Simulation summary

Crystal & System & Theory & Remark & Result \\
\hline
H at the coincidence interface of Ir(111) with Ti(0001) & one solute atom per 1.02 nm², matched at 16:13 surface cells, rotated by 13.9°, Ti strained by 2.7% and 2.7% & r2SCAN & not checked against measurements; an idealized interface, with no sites tried inside the Ti; the interface's composition is only metastable; a lower structure may exist; the conductor would break within itself first & free-surface segregation energy from an interstitial site in bulk Ir (negative if bound) (solute on the Ti fracture surface) -2.23 eV \\
N at the coincidence boundary between Ir (111) and TiN (001) & areal solute density 1/1.02 nm⁻², commensurate 16:11 surface cells, θ = 4.3°, ε(TiN) = 3.6%, 0.3% & r2SCAN & not checked against measurements; an idealized interface, with no sites tried inside the TiN & free-surface segregation energy from an interstitial site in bulk Ir (negative if bound) (solute on the Ir fracture surface) -3.10 eV \\
N at the coincidence-lattice interface between Ir(111) and Si-terminated 3C-SiC(111) & areal solute density 1/0.77 nm⁻², commensurate 4:3 surface cells, θ = 30°, ε(SiC) = 1.9%, 1.9% & r2SCAN & not checked against measurements; an idealized interface, with no sites tried inside the SiC; the conductor would break within itself first & free-surface segregation energy from an interstitial site in bulk Ir (negative if bound) (solute on the Ir fracture surface) -3.15 eV \\
boron at the Σ3 (111)[1$\bar{1}$0] symmetric tilt grain boundary in fcc iridium & 1 solute atom per 0.77 nm² & r2SCAN & not checked against measurements & free-surface segregation energy from an interstitial site in bulk Ir (negative if bound) (solute at its most stable site on either fracture surface) -1.35 eV \\
interfacial C in the Ir(111)/Si$_{3}$N$_{4}$(0001) coincidence interface (beta polymorph of Si$_{3}$N$_{4}$) & areal solute density 1/1.60 nm⁻², commensurate 25:3 surface cells, θ = 30°, ε(Si$_{3}$N$_{4}$) = 3.2%, 3.2% & r2SCAN & not checked against measurements; an idealized interface, with no sites tried inside the Si3N4 & free-surface segregation energy from an interstitial site in bulk Ir (negative if bound) (solute on the Ir fracture surface) -2.34 eV \\
H segregant at the O-terminated Ir(111)/SiO$_{2}$(0001) coincidence interface (SiO$_{2}$ as α-quartz) & areal solute density 1/0.83 nm⁻², commensurate 13:4 surface cells, θ = 13.9°, ε(SiO$_{2}$) = -0.4%, -0.4% & r2SCAN & not checked against measurements; an idealized interface, with no sites tried inside the SiO2; the partner has distorted; the fracture surfaces are metastable; the bare oxygen-rich face may have a lower form & free-surface segregation energy from an interstitial site in bulk Ir (negative if bound) (solute on the Ir fracture surface) -1.52 eV \\